Simulation summary

| formula | symmetry | method | calculated minimum direct band gap [eV] |
|---|---|---|---|
| LiBeBO3 | Cc | HSE | 8.53 |